Computed values

r2SCAN+rVV10 gives β-KTe [#194] a ΔEf of -1.00 eV/atom. r2SCAN gives orthorhombic RhPdGa [#62] a ΔEf of -0.55 eV/atom. r2SCAN+U predicts that orthorhombic CoMnO2 [#26] has a ΔEf of -1.59 eV/atom. r2SCAN predicts that cubic Cs2LiLuI6 [#225] has a ΔEf of -1.64 eV/atom. PBE gives Lu7Au2Te2 [Imm2] a ΔEf of -0.77 eV/atom. PBE gives monoclinic NaB2F7 [#5] a ΔEf of -2.89 eV/atom. r2SCAN predicts that tetragonal KCaCo4As4 [#123] has a ΔEf of -0.46 eV/atom. r2SCAN+rVV10 gives Ta3SI7 [Cm] a ΔEf of -0.66 eV/atom.